First-principles data

compound; symmetry; theory; result
Ga2Zn17; R-3m, rhombohedral; r²SCAN; "interband ε2 (0.5 eV) 201; interband ε2 (0.75 eV) 145; interband ε2 (1 eV) 89; interband ε2 (1.25 eV) 78; interband ε2 (1.5 eV) 51; interband ε2 (2 eV) 30"
Co2GeSn; P21/c, monoclinic; r²SCAN; "interband ε2 (3 eV) 14; interband ε2 (5 eV) 14"